Calculated properties

Formula; Symmetry; Case; Method; Remark; Result
chalcopyrite CuS2Tl; I-42d; -; r2SCAN; -; "modulus of rigidity (G) 23 GPa; Young's modulus E 62 GPa"
Ce2FeRu3; R-3m; -; r²SCAN+DMFT at 600 K with a fixed double counting and no 4f levels on trivalent Ce, paramagnetic, from the conductivity under 0.5 eV; -; effective plasma frequency ωp from the DMFT optical spectral weight below 0.5 eV 5.19 eV
Pd7Cu; Fm-3m; (100) surface; r2SCAN; -; surface energy σ 1.8 J m-2
Hg2Ge2AsP3; C2; temperature: 300; Boltzmann equation in the hybrid HSE06; -; "average κL at 300 K (HSE06, BTE) 2.53 W/m-K; HSE06-BTE phonon thermal conductivity at 300 K, minimised over all directions 2.40 W/m-K; HSE06 Boltzmann-transport lattice thermal conductivity anisotropy (highest/lowest direction) at 300 K 1.11; mode-averaged relative phonon linewidth ⟨Γ/ω⟩ (HSE06 + BTE, 300 K) 1.29 %; coherence fraction κC/κL at 300 K (HSE06, BTE) 2.06 %"
AsCSc3; Cmcm; -; r²SCAN+rVV10; -; total magnetic moment per atom 0.0 μ_B/atom
DyLa3; I4/mmm; -; r2SCAN; 4f moments left out; total magnetic moment per atom 0.0 μ_B/atom
Bi2Te3-type In2Te3; R-3m; -; r²SCAN+rVV10; -; "unscreened plasma frequency along a 2.07 eV; b-axis plasma energy ħω_p 2.07 eV; plasma frequency along the c axis 2.95 eV; max. eigenvalue of the ωp tensor 2.95 eV"
Mn3NiZr2; R-3m; -; r2SCAN; -; "maximum local magnetic moment 3.23 Bohr magnetons; magnetic polarization J 0.90 T; Fermi-level spin polarization magnitude 14 %; energy change from FM to the most stable non-FM ordering 37 meV per magnetic atom"